Calculations on K3Mg2PdF9 (P-3m1, trigonal) with r²SCAN yield an E_f of -3.1 eV per atom.
Calculations on Co2AsTe (P-6m2, hexagonal) with r²SCAN yield a size of the spin moment per cobalt atom with spin-orbit interaction included of 1.41 Bohr magnetons and a net spin magnetic moment including spin–orbit interaction of 2.52 μB per formula unit.
Calculations on RbCr4O8 (I4/m) with HSE06 yield a calculated band gap of 0.1 eV.
With r2SCAN+rVV10 shifted to the HSE06 gap, we obtain for C6H20BGaO (P-1, triclinic) an index of refraction at 42° to the b-axis for a wavelength of 589 nm of 1.56, a RI at 589 nm (vibration direction 47° from a) of 1.58 and a principal index of refraction at λ = 589 nm with vibration direction 29° from c of 1.60.
Calculations on La6RhO12 (R-3, rhombohedral) with r2SCAN shifted to the HSE06 gap yield a calculated absorption onset relative to the band gap of 0.06 eV, an E_onset (direct absorption, α = 10/μm) of 1.70 eV, a direct absorption coefficient at 589 nm of 25 per μm and a photovoltaic efficiency limit of a 0.5 μm film from direct optical transitions of 30.3 %.
With r²SCAN, we obtain for ZrCo2Pt (P4/mmm, tetragonal) a lightness (L*) of 82, an a* of -1, a color parameter b* of 2 and a chroma C* of 3.
Calculations on Pb2CeFeO6 (R3, rhombohedral) with r2SCAN+U yield an E_f of -1.9 eV per atom.
Calculations on MgZr2Ga2 (P4/mbm, tetragonal) with r²SCAN yield a plasma energy of 1.95 eV, an rms Fermi velocity ⟨v_F²⟩^(1/2) of 2.92 ×10⁵ m/s, an interconnect figure of merit ρλ of 40.5 ×10⁻¹⁶ Ω m², a ħω_p,min of 1.93 eV, a largest principal value of ω_p of 1.97 eV and a ρλ product along the best axis of 39.6 ×10⁻¹⁶ Ω m².
With r²SCAN, we obtain for Sc3Fe4P4 (Immm) an E_f of -0.9 eV per atom.
With r²SCAN, we obtain for LaRh3Cu2 (P6/mmm, hexagonal) a V_zz at the La nucleus of 5.57 ×10²¹ V/m², an asymmetry parameter η of the La EFG tensor of 0.00, an absolute value of eQV_zz/h at the lanthanum nucleus of 27.7 MHz, a La NQR frequency ν_NQR (highest line) of 5.94 MHz, a V_zz at the Rh nucleus of -6.25 ×10²¹ V/m² and an asymmetry parameter η of the Rh EFG tensor of 0.03.
With r²SCAN, we obtain for RhGeTe (Pbca, orthorhombic) a V_zz at the Rh nucleus of 2.59 ×10²¹ V/m², an asymmetry parameter η of the Rh EFG tensor of 0.77, a V_zz at the Ge nucleus of -19.7 ×10²¹ V/m², an asymmetry parameter η of the Ge EFG tensor of 0.13, an absolute value of eQV_zz/h at the germanium nucleus of 93.2 MHz and a Ge NQR frequency ν_NQR (highest line) of 15.5 MHz.
Calculations on CsK2Ga9 (I-4m2, tetragonal) with r²SCAN yield an average partial charge on cesium by Bader partitioning of 0.63 e, an average partial charge on potassium by Bader partitioning of 0.78 e and an average partial charge on gallium by Bader partitioning of -0.24 e.
With r²SCAN, we obtain for Y8GaAl2 (C2/m, monoclinic) a 4d-projected local density of states at the Fermi level per eV per yttrium atom of 0.92, a 4s-projected local density of states at the Fermi level per eV per gallium atom of 0.018, a 4p-projected local density of states at the Fermi level per eV per gallium atom of 0.38 and a 3p-projected local density of states at the Fermi level per eV per aluminum atom of 0.24.
With r2SCAN+rVV10, we obtain for HfVTe4 (P2/m, monoclinic) a shortest V–Te bond length of 2.75 Å and a shortest Hf–Te bond length of 2.85 Å.
Calculations on Cs2LiCdBr5 (Cmc2_1, orthorhombic) with r2SCAN+rVV10 yield a distance to the convex hull of 32 meV atom⁻¹, an energy of cohesion of 2.97 eV per atom and a density of 4.16 g/cm3.
Calculations on Co4Ni3Pt (Pmma, orthorhombic) with r2SCAN + SOC yield a MAE density of 1.73 MJ/m³, a magnetic anisotropy ΔE of 0.14 meV per magnetic atom, a magnetocrystalline anisotropy field μ₀H_A of 3.3 T, a dimensionless magnetic hardness (κ) of 1.12, a theoretical maximum energy product of 346 kJ/m³ and a spin magnetization of 1.32 T.
Calculations on Zn3Ga (Pm-3m, cubic) with r²SCAN yield a mean Bader atomic volume of zinc of 14.6 Å^3 and a mean Bader atomic volume of gallium of 16.6 Å^3.
With r²SCAN, we obtain for Na3BP2 (P2_1/c, monoclinic) a mean Bader atomic volume of sodium of 10.6 Å^3, a mean Bader atomic volume of boron of 22.3 Å^3 and a mean Bader atomic volume of phosphorus of 41.4 Å^3.
With r²SCAN, we obtain for CuAl (Pmmn) (remark: metallic, and in good metals electrons carry most of the heat) a K/G of 1.65, a longitudinal wave velocity of 6.34 km s⁻¹, a shear-wave speed c_s of 3.67 km s⁻¹, an average elastic wave velocity v_m of 4.07 km s⁻¹, a T_D of 513 K and a minimum lattice contribution to the thermal conductivity of 1.4 W m⁻¹ K⁻¹.
Calculations on NiAu5In4 (C2/m, monoclinic) with r²SCAN yield a hyperbolic spectral bandwidth Δ(ħω) of 0.00 eV and an average interband contribution to Im(ε) in the 800–2500 nm range of 51.
Calculations on UHBrCl (R3m, rhombohedral) with r2SCAN+rVV10 yield an energy offset ΔE to the next same-spin valence band of 0.00 eV.
Calculations on NaPt3O4 (Pm-3n, cubic) with r²SCAN yield an interband ε_2 at 3 eV of 6.0 and an interband ε_2 at 5 eV of 5.3.
With r2SCAN shifted to the HSE06 gap, we obtain for Th2(BO4)(PO4) (P2_1/c, monoclinic) a long-wavelength refractive index of 1.91, an ε_∞ of 3.64, an index of refraction at 589 nm of 1.93, an optical birefringence (λ → ∞) of 0.038, a birefringence at 589 nm of 0.039 and a ν_d of 59.
With r2SCAN+U, we obtain for K3CaPu2O6 (C2/m, monoclinic) a size of the spin moment per plutonium atom with spin-orbit interaction included of 3.86 Bohr magnetons and a net spin magnetic moment including spin–orbit interaction of 8.70 μB per formula unit.